Computed values

* alpha-Al2O3 (R-3c), Ca on Al's site next to Si on Al's site, charge -2: r2SCAN (remark: such values missed their lab check, which had only other elements) defect-induced change in the 2p binding energy of one aluminum atom 2.9 Å from the center of the defect (initial-state model, relative to the perfect crystal) -0.77 eV, defect-induced change in the 2p binding energy of one aluminum atom 3.5 Å from the center of the defect (initial-state model, relative to the perfect crystal) -1.27 eV